{"compound": "LaMoN3", "space_group": "P21/m", "method": "HSE06", "average distance between La and its 6 nearest neighbours [Å]": 2.498}